Relaxed structures from a DFT study of Ge on As's site at the B core of the 90° Shockley partial in BAs (F-43m)

They can include metastable forms and reference structures, such as a clean host or a free molecule. Learned potentials proposed many of the starting structures, and made any amorphous part.

The defect in the dipole's cell (As287B288Ge, net moment 1 μB), relaxed in r2SCAN:
576
Lattice="16.5858 -16.6472 0.0114 18.557 16.6472 -0.0169 0 0 13.5337" pbc="T T T"
As 17.332 -14.205 0.023
B 19.246 -13.497 0.023
As 13.288 -11.44 0.016
As 19.157 -11.425 0.016
B 15.241 -10.736 0.017
B 21.075 -10.707 0.012
As 9.282 -8.678 0.015
As 15.204 -8.654 0.013
As 21.043 -8.653 0.01
B 17.163 -7.965 0.013
As 17.179 -5.889 0.012
As 22.988 -5.919 0.005
B 24.933 -5.261 0.02
B 7.255 -5.172 0.007
B 13.261 -5.17 0.009
B 19.143 -5.204 0.009
As 24.964 -3.21 0.03
As 13.334 -3.081 0.013
As 19.223 -3.129 0.01
B 21.196 -2.45 0.001
B 3.213 -2.431 0.021
B 15.351 -2.412 0.011
As 15.57 -0.338 0.025
B 0.988 0.354 0.032
B 17.557 0.352 0.005
As 17.793 2.424 0.009
As 30 2.377 0.016
As 6.495 2.483 0.003
As 12.07 2.554 0.018
B 25.824 3.014 0.035
B 19.782 3.117 0.006
B 31.94 3.13 0.01
B 14.004 3.181 0.007
As 25.849 5.133 0.015
As 14.078 5.229 0.009
As 19.889 5.193 0.006
B 27.84 5.846 0.004
B 16.021 5.905 0.005
B 21.871 5.874 0.008
As 10.252 7.976 -0.006
As 16.053 7.964 0.006
As 21.904 7.96 0.005
B 12.191 8.637 0.015
B 17.993 8.66 0.002
B 23.873 8.653 0.009
As 12.182 10.676 0.032
As 17.975 10.731 0
As 23.857 10.749 0.001
B 14.104 11.374 -0.004
B 19.912 11.431 0
As 19.836 13.508 -0.001
B 15.941 14.179 -0.008
B 26.906 -2.583 0.108
As 2.991 -0.34 0.063
B 6.751 0.391 0.069
B 11.617 0.571 0.267
As 27.213 -0.588 0.41
B 9.972 0.535 0.945
As 29.49 -0.555 1.544
As 9.336 2.522 1.532
B 10.275 -5.12 1.648
As 10.282 -2.991 1.596
B 7.369 5.961 1.647
As 14.411 -14.213 1.71
B 16.338 -13.5 1.713
As 16.24 -11.428 1.708
As 22.046 -11.403 1.694
B 12.258 -10.78 1.706
B 18.177 -10.732 1.706
As 12.236 -8.668 1.699
As 18.139 -8.66 1.703
As 23.935 -8.654 1.681
B 8.289 -7.965 1.707
B 14.212 -7.966 1.706
B 20.082 -7.965 1.701
B 25.876 -8.005 1.697
As 25.874 -5.977 1.706
As 14.227 -5.87 1.706
As 20.096 -5.9 1.701
As 8.287 -5.841 1.695
B 16.212 -5.192 1.705
B 22.046 -5.221 1.697
As 22.111 -3.154 1.698
As 4.24 -3.107 1.714
As 16.291 -3.112 1.709
B 29.702 -2.582 1.696
B 24.064 -2.493 1.714
B 6.195 -2.375 1.726
B 18.283 -2.427 1.7
B 12.37 -2.34 1.687
As 18.48 -0.354 1.692
As 24.237 -0.409 1.682
B 20.483 0.341 1.668
B 33.232 0.348 1.683
B 14.689 0.368 1.728
As 14.9 2.443 1.703
As 20.743 2.41 1.69
As 3.648 2.451 1.707
B 28.873 2.984 1.704
B 16.863 3.127 1.701
B 22.779 3.075 1.692
B 5.528 3.187 1.688
B 11.183 3.299 1.683
As 28.829 5.121 1.694
As 16.965 5.199 1.698
As 22.857 5.166 1.696
As 11.204 5.305 1.693
B 24.859 5.832 1.716
B 13.142 5.934 1.698
B 18.927 5.891 1.697
As 13.158 7.971 1.705
As 18.965 7.967 1.695
As 24.876 7.952 1.701
B 15.089 8.656 1.698
B 20.922 8.661 1.695
As 15.072 10.711 1.697
As 20.908 10.744 1.693
B 16.993 11.418 1.692
B 22.861 11.452 1.694
As 16.92 13.486 1.686
B 18.83 14.199 1.689
As 18.619 16.29 1.697
B 27.804 -5.321 1.755
As 27.799 -3.293 1.799
As 12.711 -0.266 1.768
B 3.969 0.373 1.767
As 26.739 2.314 1.775
As 6.041 -0.277 1.859
B 26.193 0.284 1.938
Ge 9.809 -0.235 2.973
B 9.33 -2.308 3.288
As 32.28 -0.383 3.342
B 23.303 0.304 3.345
B 30.237 0.311 3.316
B 8.368 3.269 3.254
As 8.337 5.293 3.318
As 17.337 -14.204 3.403
B 19.248 -13.493 3.406
As 13.284 -11.447 3.396
As 19.156 -11.427 3.398
B 15.239 -10.742 3.397
B 21.077 -10.725 3.392
As 9.279 -8.681 3.397
As 15.204 -8.659 3.395
As 21.041 -8.668 3.39
B 17.163 -7.969 3.394
B 22.972 -7.984 3.378
B 11.249 -7.949 3.386
As 17.18 -5.893 3.393
As 22.973 -5.945 3.387
As 11.252 -5.828 3.368
B 24.914 -5.318 3.391
B 13.248 -5.153 3.397
B 19.142 -5.204 3.391
B 7.295 -5.126 3.395
As 24.928 -3.3 3.397
As 30.641 -3.209 3.407
As 13.3 -3.055 3.405
As 19.221 -3.132 3.389
As 7.28 -3 3.389
B 3.198 -2.436 3.399
B 15.335 -2.404 3.403
B 21.186 -2.447 3.386
As 21.35 -0.371 3.371
As 2.976 -0.344 3.413
As 15.55 -0.331 3.439
B 0.998 0.356 3.39
B 17.562 0.353 3.409
B 11.776 0.45 3.44
As 17.797 2.425 3.393
As 23.714 2.363 3.414
As 29.968 2.385 3.376
As 6.489 2.544 3.391
As 12.042 2.499 3.375
B 19.79 3.115 3.386
B 31.928 3.119 3.377
B 13.986 3.157 3.393
As 25.843 5.127 3.433
As 14.07 5.216 3.39
As 19.893 5.193 3.386
B 27.84 5.839 3.395
B 16.016 5.895 3.389
B 21.877 5.876 3.386
B 10.255 5.967 3.378
As 10.253 7.992 3.388
As 16.049 7.957 3.388
As 21.911 7.967 3.385
B 12.195 8.638 3.402
B 17.99 8.656 3.387
B 23.885 8.667 3.389
As 12.189 10.67 3.421
As 17.972 10.727 3.384
As 23.879 10.775 3.382
B 14.102 11.384 3.396
B 19.908 11.427 3.383
As 19.829 13.501 3.379
B 15.939 14.181 3.376
B 26.826 -2.595 3.506
B 25.814 3.008 3.477
B 6.957 0.548 3.679
As 26.514 -0.592 3.81
B 8.595 0.562 4.487
As 24.225 -0.566 4.929
As 9.208 2.522 4.942
As 10.269 -2.991 5.028
B 33.223 0.347 5.046
B 7.376 5.952 5.033
As 14.396 -14.216 5.088
B 16.33 -13.506 5.093
As 16.235 -11.432 5.091
As 22.045 -11.396 5.089
B 12.282 -10.747 5.087
B 18.173 -10.736 5.089
As 12.252 -8.652 5.077
As 18.135 -8.665 5.087
As 23.938 -8.655 5.066
B 8.287 -7.969 5.09
B 14.221 -7.957 5.084
B 20.076 -7.974 5.082
B 25.875 -7.988 5.088
As 25.874 -5.957 5.097
As 14.235 -5.869 5.081
As 20.087 -5.913 5.083
As 8.286 -5.846 5.084
B 27.809 -5.306 5.124
B 16.218 -5.192 5.084
B 22.031 -5.244 5.077
B 10.268 -5.12 5.064
As 22.081 -3.194 5.078
As 4.222 -3.126 5.085
As 16.301 -3.115 5.084
B 24.021 -2.579 5.074
B 29.661 -2.506 5.087
B 6.159 -2.383 5.08
B 18.291 -2.426 5.082
B 12.321 -2.335 5.111
As 18.492 -0.352 5.091
As 29.48 -0.412 5.055
B 20.473 0.346 5.071
B 3.859 0.37 5.111
B 14.572 0.376 5.143
As 14.886 2.443 5.092
As 20.73 2.417 5.083
As 3.646 2.457 5.085
B 16.86 3.123 5.083
B 22.749 3.097 5.084
B 28.955 3.088 5.095
B 5.534 3.204 5.09
B 11.14 3.187 5.065
As 11.181 5.242 5.067
As 16.964 5.197 5.081
As 22.847 5.18 5.084
As 28.88 5.175 5.082
B 13.125 5.905 5.083
B 18.927 5.887 5.079
B 24.845 5.856 5.1
As 13.149 7.953 5.089
As 18.964 7.963 5.078
As 24.87 7.963 5.085
B 15.086 8.64 5.079
B 20.921 8.654 5.078
As 15.074 10.694 5.078
As 20.904 10.737 5.074
B 16.992 11.417 5.075
B 22.854 11.439 5.074
As 16.924 13.489 5.07
B 18.837 14.2 5.071
As 18.633 16.292 5.058
As 27.798 -3.274 5.159
As 5.819 -0.298 5.169
As 12.478 -0.244 5.23
As 26.988 2.348 5.164
B 27.53 0.307 5.325
As 8.669 -0.264 6.441
As 11.268 -5.851 6.747
B 9.133 -2.331 6.667
As 21.428 -0.38 6.729
As 32.357 -0.376 6.747
B 23.482 0.304 6.701
B 30.414 0.306 6.716
As 23.753 2.372 6.745
B 8.354 3.259 6.669
As 8.325 5.285 6.721
As 17.333 -14.205 6.787
B 19.246 -13.497 6.787
As 13.289 -11.44 6.782
As 19.157 -11.426 6.781
B 15.241 -10.736 6.783
B 21.075 -10.707 6.776
As 9.282 -8.678 6.782
As 15.204 -8.654 6.779
As 21.043 -8.653 6.774
B 11.255 -7.961 6.766
B 17.163 -7.966 6.779
B 22.979 -7.966 6.761
As 17.179 -5.889 6.778
As 22.988 -5.918 6.771
B 24.933 -5.261 6.787
B 7.255 -5.173 6.776
B 13.261 -5.169 6.771
B 19.144 -5.204 6.775
As 24.964 -3.21 6.797
As 30.643 -3.224 6.762
As 7.188 -3.081 6.771
As 13.333 -3.08 6.768
As 19.223 -3.13 6.775
B 21.196 -2.45 6.767
B 3.214 -2.431 6.789
B 15.351 -2.412 6.773
As 2.997 -0.34 6.826
As 15.57 -0.338 6.787
B 0.992 0.355 6.794
B 17.558 0.352 6.77
As 17.793 2.424 6.776
As 30 2.378 6.782
As 6.499 2.485 6.776
As 12.068 2.558 6.795
B 25.824 3.014 6.802
B 19.783 3.118 6.773
B 31.941 3.129 6.776
B 14.005 3.181 6.778
As 25.849 5.133 6.782
As 14.079 5.23 6.777
As 19.889 5.193 6.773
B 27.84 5.846 6.771
B 10.252 5.949 6.755
B 16.021 5.905 6.773
B 21.872 5.874 6.775
As 10.252 7.979 6.762
As 16.053 7.965 6.773
As 21.904 7.96 6.773
B 12.191 8.639 6.783
B 17.993 8.66 6.77
B 23.874 8.653 6.777
As 12.183 10.677 6.799
As 17.976 10.731 6.768
As 23.857 10.749 6.77
B 14.104 11.374 6.763
B 19.913 11.432 6.767
As 19.837 13.508 6.767
B 15.942 14.18 6.759
B 26.906 -2.583 6.875
B 6.738 0.389 6.855
B 11.604 0.574 7.061
As 27.213 -0.588 7.177
B 9.954 0.568 7.772
As 29.491 -0.555 8.311
As 9.332 2.544 8.301
As 23.933 -8.65 8.447
B 10.28 -5.124 8.415
As 10.303 -3.006 8.354
B 12.386 -2.351 8.447
As 24.237 -0.409 8.449
B 20.484 0.341 8.434
B 33.234 0.348 8.449
B 7.365 5.967 8.413
As 14.412 -14.213 8.476
B 16.338 -13.5 8.479
As 16.24 -11.427 8.474
As 22.043 -11.398 8.46
B 12.258 -10.781 8.473
B 18.177 -10.731 8.472
As 12.237 -8.669 8.464
As 18.139 -8.66 8.469
B 8.291 -7.964 8.475
B 14.213 -7.966 8.471
B 20.081 -7.965 8.467
B 25.876 -8.003 8.464
As 25.874 -5.975 8.473
As 14.228 -5.871 8.47
As 20.096 -5.9 8.467
As 8.29 -5.839 8.463
B 27.804 -5.32 8.522
B 16.212 -5.193 8.47
B 22.045 -5.221 8.464
As 22.111 -3.154 8.465
As 4.241 -3.106 8.484
As 16.292 -3.113 8.472
B 29.702 -2.581 8.463
B 24.064 -2.493 8.481
B 6.195 -2.368 8.496
B 18.283 -2.427 8.466
As 18.481 -0.354 8.457
As 12.729 -0.28 8.531
B 3.96 0.374 8.535
B 14.696 0.367 8.491
As 26.739 2.313 8.542
As 14.902 2.442 8.471
As 20.744 2.41 8.457
As 3.643 2.453 8.473
B 28.874 2.983 8.47
B 16.864 3.127 8.469
B 22.78 3.075 8.459
B 5.52 3.194 8.454
B 11.182 3.31 8.455
As 28.829 5.121 8.461
As 16.965 5.198 8.465
As 22.858 5.166 8.463
As 11.206 5.312 8.462
B 24.859 5.833 8.483
B 13.144 5.938 8.466
B 18.927 5.891 8.464
As 13.16 7.973 8.473
As 18.965 7.967 8.463
As 24.877 7.954 8.469
B 15.09 8.658 8.465
B 20.923 8.662 8.462
As 15.073 10.712 8.464
As 20.908 10.745 8.461
B 16.993 11.419 8.459
B 22.862 11.454 8.462
As 16.92 13.487 8.453
B 18.83 14.2 8.456
As 18.621 16.291 8.461
As 27.799 -3.293 8.565
As 6.021 -0.27 8.637
B 26.193 0.283 8.705
As 9.851 -0.237 9.795
B 8.351 3.277 10.02
B 22.971 -7.983 10.146
As 11.257 -5.833 10.134
B 9.406 -2.298 10.055
As 21.349 -0.372 10.138
As 32.281 -0.383 10.109
B 23.303 0.304 10.111
B 30.238 0.311 10.083
As 29.969 2.385 10.143
As 12.03 2.484 10.14
B 31.929 3.119 10.143
As 8.333 5.298 10.083
B 10.252 5.971 10.145
As 23.886 10.784 10.15
As 19.827 13.501 10.146
B 15.939 14.181 10.143
As 17.335 -14.204 10.17
B 19.245 -13.491 10.173
As 13.284 -11.447 10.163
As 19.155 -11.426 10.165
B 15.239 -10.742 10.164
B 21.074 -10.722 10.159
As 9.28 -8.682 10.164
As 15.204 -8.659 10.162
As 21.04 -8.666 10.157
B 11.251 -7.952 10.152
B 17.163 -7.969 10.161
As 17.18 -5.892 10.16
As 22.973 -5.944 10.154
B 24.914 -5.318 10.159
B 13.252 -5.158 10.163
B 19.142 -5.204 10.158
B 7.308 -5.111 10.163
As 24.928 -3.299 10.164
As 30.641 -3.208 10.174
As 13.309 -3.062 10.172
As 19.221 -3.132 10.156
As 7.296 -2.973 10.158
B 3.195 -2.435 10.166
B 15.34 -2.407 10.17
B 21.185 -2.447 10.153
As 2.968 -0.342 10.182
As 15.557 -0.333 10.205
B 0.994 0.356 10.157
B 11.794 0.398 10.207
B 17.566 0.352 10.174
As 17.8 2.425 10.159
As 23.715 2.363 10.18
As 6.47 2.556 10.159
B 25.814 3.008 10.243
B 13.979 3.144 10.159
B 19.791 3.115 10.152
As 25.844 5.127 10.2
As 14.065 5.209 10.157
As 19.894 5.194 10.153
B 27.84 5.838 10.162
B 16.013 5.891 10.156
B 21.879 5.878 10.153
As 10.252 7.994 10.156
As 16.047 7.955 10.154
As 21.914 7.97 10.152
B 12.195 8.639 10.169
B 17.989 8.654 10.154
B 23.89 8.672 10.156
As 12.189 10.67 10.188
As 17.971 10.726 10.151
B 14.102 11.384 10.163
B 19.907 11.426 10.15
B 26.825 -2.594 10.273
B 6.919 0.56 10.451
As 26.514 -0.592 10.577
B 8.562 0.552 11.154
As 24.224 -0.566 11.696
As 9.191 2.516 11.695
As 12.253 -8.652 11.845
As 23.938 -8.655 11.835
B 22.031 -5.244 11.845
B 10.275 -5.125 11.831
As 22.08 -3.194 11.845
As 4.222 -3.123 11.85
As 10.292 -3.006 11.804
B 24.021 -2.579 11.841
B 6.155 -2.371 11.847
As 29.481 -0.412 11.822
B 20.473 0.346 11.839
B 33.222 0.347 11.814
As 20.731 2.417 11.85
B 16.861 3.122 11.849
B 11.129 3.178 11.825
As 11.177 5.236 11.83
As 16.964 5.196 11.848
As 28.88 5.175 11.849
B 13.122 5.901 11.848
B 18.927 5.887 11.846
B 7.373 5.951 11.8
As 18.964 7.963 11.844
B 15.085 8.638 11.846
B 20.922 8.655 11.844
As 15.073 10.693 11.845
As 20.904 10.737 11.84
B 16.991 11.416 11.842
B 22.855 11.442 11.84
As 16.923 13.489 11.837
B 18.836 14.2 11.838
As 18.631 16.292 11.827
As 14.396 -14.216 11.856
B 16.33 -13.506 11.861
As 16.235 -11.432 11.858
As 22.04 -11.392 11.858
B 12.283 -10.748 11.855
B 18.172 -10.736 11.857
As 18.134 -8.665 11.854
B 8.289 -7.967 11.856
B 14.221 -7.957 11.852
B 20.075 -7.974 11.85
B 25.874 -7.988 11.856
As 25.873 -5.957 11.864
As 14.236 -5.869 11.851
As 20.086 -5.913 11.85
As 8.29 -5.845 11.851
B 27.808 -5.306 11.891
B 16.218 -5.192 11.852
As 27.798 -3.274 11.926
As 16.301 -3.116 11.854
B 29.661 -2.506 11.854
B 18.291 -2.426 11.85
B 12.339 -2.345 11.885
As 18.492 -0.352 11.859
As 5.798 -0.289 11.936
B 3.845 0.37 11.885
B 14.584 0.372 11.909
As 26.988 2.348 11.931
As 14.888 2.441 11.858
As 3.639 2.459 11.854
B 22.749 3.097 11.85
B 28.956 3.087 11.862
B 5.524 3.212 11.857
As 22.848 5.18 11.85
B 24.846 5.856 11.867
As 13.147 7.95 11.855
As 24.872 7.964 11.852
As 12.508 -0.257 12
B 27.53 0.307 12.092
As 8.679 -0.267 13.149
B 9.133 -2.331 13.424
B 8.35 3.247 13.431
B 11.255 -7.961 13.535
B 22.98 -7.968 13.529
As 11.269 -5.851 13.518
As 30.642 -3.225 13.529
As 7.189 -3.081 13.532
As 21.428 -0.38 13.496
As 32.357 -0.376 13.515
B 23.481 0.305 13.468
B 30.414 0.306 13.483
As 23.753 2.372 13.512
As 8.327 5.277 13.488
B 10.251 5.945 13.52
